Calculated properties

crystal & symmetry & system & theory & remark & result \\
\hline
monoclinic tungsten oxytribromide & C2/m, no. 12 & +2% uniaxial strain along [100] & rVV10 & - & frequency of the lowest Γ-point optical mode (negative values denote imaginary frequencies) 30.31 cm^-1 \\
rhombohedral In$_3$Ga$_2$P$_2$Sb$_3$ & R3m, no. 160 & +0.5% uniaxial strain along [0001] & PBEsol & - & frequency of the lowest Γ-point optical mode (negative values denote imaginary frequencies) 26.86 cm^-1 \\
Cu2ZnI4 & P-42m & - & AM05 & - & frequency of the lowest Γ-point optical mode (negative values denote imaginary frequencies) 48.88 cm^-1 \\
MoFe8 & I4/mmm & on the lattice of MoCr8 & r2SCAN & doubtful & frequency of the lowest Γ-point optical mode (negative values denote imaginary frequencies) 135.0 cm^-1 \\
tetragonal Ca$_2$InGaAs$_2$ & P4mm, no. 99 & at 3 GPa & HISS & - & frequency of the lowest Γ-point optical mode (negative values denote imaginary frequencies) 54.29 cm^-1 \\
orthorhombic CsCuSe & Cmcm, no. 63 & - & AM05 & doubtful: it relaxed to a cell whose proportions differ from the given one's by over 8% & frequency of the lowest Γ-point optical mode (negative values denote imaginary frequencies) 25.49 cm^-1 \\
tetragonal ZrAgGe$_2$ & P4/nmm, no. 129 & - & r2SCAN & - & frequency of the lowest Γ-point optical mode (negative values denote imaginary frequencies) 75.40 cm^-1 \\
orthorhombic In$_5$GaP$_4$Sb$_2$ & C222, no. 21 & +1% uniaxial strain along [010], other dimensions held & r2SCAN & - & frequency of the lowest Γ-point optical mode (negative values denote imaginary frequencies) 47.28 cm^-1 \\
tetragonal lutetium niobate & P4/nbm, no. 125 & - & r²SCAN+D3(BJ)-ATM & - & frequency of the lowest Γ-point optical mode (negative values denote imaginary frequencies) 90.95 cm^-1; ε$_∞$ (isotropic average) 4.741; n$_{avg}$ (long-wavelength limit, mean over directions) 2.177; Δn (n$_e$ − n$_o$) 0.061 \\
SrAuZnSi2 & I-4m2 & - & HSE06 & - & frequency of the lowest Γ-point optical mode (negative values denote imaginary frequencies) 64.99 cm^-1 \\
tetragonal La$_4$Au$_3$Li & P4/mmm, no. 123 & - & PET-OMat-S (machine-learned potential) & - & frequency of the lowest Γ-point optical mode (negative values denote imaginary frequencies) 25.64 cm^-1 \\
trigonal Ti$_2$S$_2$SeTe & P3m1, no. 156 & - & rVV10 & - & frequency of the lowest Γ-point optical mode (negative values denote imaginary frequencies) 26.33 cm^-1 \\